DFT results

## Tl2ZnF4 (space group I4/mmm), -1% biaxial strain in the (001) plane
HSEsol results
calculated energy gap: 4.73 eV

## orthorhombic NiCo2Sn2 (space group Pmma, #51)
DFT-PBEsol results
ρ: 9.447 g/cm^3
avg. NN distance rNN: 2.503 Å
unit-cell edge length a: 5.131 Å
cell parameter along the b axis: 4.024 Å
c lattice constant: 7.050 Å
average distance from the Sn site to its first coordination shell: 2.591 Å

## triclinic MnC18N5H16O4 (space group P-1, #2), under uniaxial strain of +4.5% in the [001] direction
rev-vdW-DF2 results
remark: doubtful
hole effective mass (harmonic mean over directions): 1.369 mₑ

## UNi5 (space group F-43m)
BEEF-vdW results
lowest Γ-point phonon frequency excluding acoustic modes (imaginary reported as negative): 87.21 1/cm

## triclinic Na3Cu3As2Se2S6 (space group P1, #1)
HLE16 results
hole effective mass (harmonic mean over directions): 1.248 mₑ

## GdLa2O4Cl (space group P4/mmm)
PBEsol+SOC results
max. atomic spin moment ms: 6.733 μ_B
largest orbital moment magnitude on any atom: 0.017 μ_B

## tetragonal SrMg2Ir4Si4 (space group I-42m, #121), 7.5 GPa
DFT-HSE06 results
N(E) within ~0.4 eV of EF: 0.311 states/eV per atom

## BaSr2Ca3 (space group P4/mmm)
DFT-r2SCAN results
volume: 51.1 Å³ per atom

## orthorhombic TiNi3 (space group Pmmn, #59)
DFT-r2SCAN results
reflectance R at λ = 589 nm: 58.11 %
real part of the complex refractive index at 589 nm: 4.297
absorption index k at 589 nm: 3.603
real part of the complex refractive index at 193 nm: 0.817
absorption index k at 193 nm: 1.995

## orthorhombic Sr3As2 (space group Immm, #71)
DFT-r2SCAN results
B0: 28 GPa

## orthorhombic NbHf2TaSi4 (space group Pmmm, #47)
DFT-r2SCAN results
ρ: 9.367 g/cm^3
avg. NN distance rNN: 2.631 Å
unit-cell edge length a: 3.700 Å
cell parameter along the b axis: 4.697 Å
c lattice constant: 7.579 Å
average of the 4 shortest interatomic distances from the Nb site: 2.616 Å

## RbHg2ScTe4 (space group I222)
rSCAN results
remark: doubtful: it includes the strain energy of another functional's geometry
E_f: -0.75 eV atom⁻¹